- Cu2ZnSiTeSe3 (Cm), (22-3) surface: DFT-r2SCAN surface energy 0.4 J/m^2
- BeLa₂O₄ (Pnma): an optimally tuned hybrid with spin-orbit coupling theoretical band gap 6.0 eV
- PrY3S6 (P21/m), (10-3) surface: r2SCAN+rVV10 surface energy 0.9 J/m^2
- crednerite MnCuO₂: r2SCAN+U MFP above which phonons contribute half of κ_L at room temperature from the Boltzmann transport equation with r²SCAN+U 64.7 nm, Γ_4ph/Γ_total of heat-carrying phonons at room temperature (r2SCAN+U, BTE) 14.5 %
- Ga₃Ca₃N₅ (P-1): DFT-HSE06 theoretical E_g^dir 2.91 eV, theoretical E_gap with SO coupling 2.91 eV
- Co₁₂Ti₂P₇ (P-6): r2SCAN+DMFT at 600 K with a fixed double counting change in resistivity ρ on lowering the assumed scattering rate from Γ to Γ/10 24 %, paramagnetic PF (DMFT, 600 K) 0.0 μW/(cm K²), electronic thermal conductivity κ_e in the paramagnetic state at 600 K from DMFT 5.1 W m⁻¹ K⁻¹
- Pd2Ga3 (P-3m1), no spin: DFT-r2SCAN heat of formation -0.5 eV/atom
- CaLu2Te4 (P2/m): DFT-r2SCAN e-ph coupling parameter for 0.1 doped holes per atom using the r²SCAN functional 0.23, Allen–Dynes log-average phonon frequency (0.1 holes/atom, r2SCAN) 7.2 meV, r2SCAN superconducting transition temperature from anisotropic theory with 0.1 holes per atom 0.0 K, r2SCAN-calculated critical temperature for superconductivity at a hole doping level of 0.1 per atom 0.0 K